DFT results

[HSE06 hybrid DFT] tetragonal I4SeTl2(101) surface in I4/mmm, 11.7 Å thick film: electron affinity = 3.64 eV
[HSE06+D3(BJ)] rhombohedral Br6Ga2Ra in R3, ultrathin sheet, 1 monolayer: electron affinity = 2.91 eV
[HSE06 hybrid DFT] orthorhombic CdO2Rb2(001) surface in Pbcn, 6.3 Å thick film: electron affinity = 0.90 eV
[BEEF-vdW] GdVO4 in I41/a, (001) surface, 5.6 Å film: electron affinity = 4.50 eV
[HSE06 hybrid DFT] rhombohedral As4Ga4InP(11-20) surface in R3m, 6.0 Å thick film: electron affinity = 4.56 eV
[r2SCAN meta-GGA] monoclinic HgMg2Se3(010) surface in Cc, 19.1 Å thick film: electron affinity = 4.35 eV
[BLYP+D3] tetragonal In2Se5(100) surface in I4/m, 10.9 Å thick film: electron affinity = 4.23 eV
[HSE06 hybrid DFT] monoclinic Br6Na3V(100) surface in C2, 6.7 Å thick film (remark: doubtful: this k-mesh is coarse for a metal): electron affinity = 4.38 eV
[optPBE-vdW] tetragonal Ba2FInO3(100) surface in P4/nmm, 10.4 Å thick film: electron affinity = 2.78 eV
[DFT-LDA] tetragonal Br4Cs2I2Sn(100) surface in I4/mmm, 11.9 Å thick film: electron affinity = 5.14 eV
[mTASK] triclinic potassium trichloride(001) surface in P-1, 22.8 Å thick film: electron affinity = 4.01 eV
[DFT (PBEsol)] CrCdO6I in P312, (11-20) surface, 5.1 Å film (remark: not the ground state): electron affinity = 5.16 eV
[r²SCAN+SOC] BaIrP in Cmce, (001) surface, 7.7 Å film: electron affinity = 3.77 eV
[r2SCAN meta-GGA] rhombohedral BiGaO3(11-20) surface in R-3, 10.3 Å thick film: electron affinity = 3.02 eV
[r2SCAN meta-GGA] BaPdO3 in C2/m, (010) surface, 11.3 Å film: electron affinity = 3.77 eV
[r2SCAN meta-GGA] Pb2HgS3 in C2/m, (100) surface, 18.0 Å film: electron affinity = 3.84 eV
[r2SCAN meta-GGA] monoclinic Cd2HgSeTe2(010) surface in Cm, 6.8 Å thick film: electron affinity = 3.89 eV
[DFT (PBEsol)] orthorhombic CdHg2SSe2(100) surface in Cmc21, 6.4 Å thick film: electron affinity = 4.35 eV
[DFT (PBEsol)] SrO2 in Cmcm, (100) surface, 12.9 Å film: electron affinity = 1.57 eV
[HISS] monoclinic O4SnZr(110) surface in C2/c, 9.2 Å thick film: electron affinity = 2.39 eV
[DFT-LDA] rhombohedral HgIn4P4S(11-20) surface in R3m, 6.2 Å thick film: electron affinity = 4.54 eV
[r²SCAN+D3(BJ)-ATM] orthorhombic MoS3SeW in Pmc21, ultrathin sheet, layer count 2 (remark: doubtful): electron affinity = 4.66 eV
[HSE12s] tetragonal silver orthosilicate(001) surface in P42/n, 7.0 Å thick film: electron affinity = 5.67 eV
[HSE06+D3] monoclinic AlNaP2Se6 in C2, ultrathin sheet, layer count 3: electron affinity = 3.70 eV
[SCAN+rVV10] SnGeSTe in Pm, sheet, 1 layer (remark: doubtful): electron affinity = 4.37 eV
[DFT (PBEsol)] Cu2O in Pn-3m, (311) surface, 6.4 Å film: electron affinity = 4.23 eV; vs experiment: Cu2O (cuprite, Pn-3m): electron affinity 3.1 eV (300 K, approximate value)
[DFT (PBEsol)] orthorhombic CdPb2S3(100) surface in Imm2, 4.2 Å thick film: electron affinity = 3.34 eV
[HSE06 hybrid DFT] rhombohedral F6RaSn(11-20) surface in R-3, 3.8 Å thick film: electron affinity = 2.81 eV
[optPBE-vdW] monoclinic double perovskite NbO6ScSr2(010) surface, 5.7 Å thick film: electron affinity = 2.22 eV
[r2SCAN meta-GGA] orthorhombic CsH2O2P(100) surface in Pnma, 12.7 Å thick film: electron affinity = 0.34 eV
[WC] trigonal MgPb2Se3(10-10) surface in P-3m1, 3.6 Å thick film: electron affinity = 3.78 eV
[HSE06 hybrid DFT] monoclinic SnTe4Y2(001) surface in C2/m, 20.3 Å thick film: electron affinity = 4.40 eV